DFT results

Crystal	System	Method	Remark	E_seg at the most favorable segregation site, relative to a substitutional site in bulk Mo (negative if bound) [eV]
bcc Mo bicrystal with Al at its Σ3 (110) twist boundary	one solute atom per 0.84 nm²	PBEsol	the same calculation in r2SCAN missed its lab check	0.05
Ti at the coincidence interface of Mo(110) with N-terminated TiN(111)	one solute atom per 0.98 nm², matched at 14:13 surface cells, rotated by 0.8°, TiN strained by 0.2% and -2.7%	PBEsol	not checked against measurements; an idealized interface, with no sites tried inside the TiN	-1.14